Calculated properties

LDA gives monoclinic SrMnCl4 (No. 10) a computed band gap of 1.57 eV.
PET-OMat-S (machine-learned potential) gives rhombohedral Sn4Si3 (No. 160) a frequency of the lowest Γ-point optical mode (negative values denote imaginary frequencies) of 22.27 1/cm.
PET-OMAD-S (machine-learned potential) gives rhombohedral TiW3S6Se2 (No. 166) (remark: without LO-TO splitting) an ω_max(Γ) of 364 1/cm.
SevenNet-0 (machine-learned potential) gives PtZn7 (Fm-3m) (+0.5% biaxial strain in the (110) plane) a mean atomic volume of 14.4 Å3/atom.
GGA-PBEsol gives InGa3BP5 (R3m) (-1.5% biaxial strain in the (11-20) plane) a strain energy Es of 5.201 meV per atom and an average in-plane normal stress (+ tensile, − compressive) of -2.858 GPa.
r²SCAN gives Mg2PtAl (P63/mmc) a bulk modulus B0 of 98 GPa.
MN15 predicts that tetragonal barium titanate (+3.6% [100]/[001] shear strain) has a strong-absorption onset (α = 10 μm⁻¹) of 5.995 eV, an optical reflectivity at a wavelength of 589 nm of 12.54 %, an index of refraction at 589 nm of 2.096, an extinction coefficient κ (λ = 589 nm) of 0.000, an index of refraction at 193 nm of 2.905 and an extinction coefficient κ (λ = 193 nm) of 0.458. Experimentally, unstrained BaTiO3 (P4mm) has a refractive index of 2.4 (average index).
GGA-PBEsol gives tetragonal Mg6SnAl (No. 123) (+1.5% equibiaxial strain in (100), other strain components zero) a DOS near EF (about ±0.2 eV) of 0.430 states/eV per atom, a strain energy Es of 3.345 meV per atom and an average in-plane normal stress (+ tensile, − compressive) of 1.533 GPa.